Computed values

ordered Ge0.1875Si0.8125 in P1, P dopant on a Si site (site 4 of 13), 1 in 26
functional: PBEsol
energy of substitution: 0.14 eV